DFT results

compound & space group & system & functional & result \\
\hline
rhombohedral ordered Cd$_{0.5}$Zn$_{0.5}$Se & R3m & (0001)-plane biaxial strain: +4.5% & PBEsol & energy relative to the unstrained cell 28.15 meV/atom; mean in-plane stress, positive in tension 3.920 GPa \\
beta-tridymite silicon(IV) oxide & P6$_{3}$/mmc & uniaxial strain ∥ [0001]: -0.8% & PBEsol & energy relative to the unstrained cell 0.775 meV/atom; uniaxial stress, positive in tension -1.640 GPa \\